At the PBEsol level, Si: the Si(001) surface with 1 B, 2 Cl and 1 H added, structure 1e59b9 shows a ΔE vs. initial structure of 0.31 eV.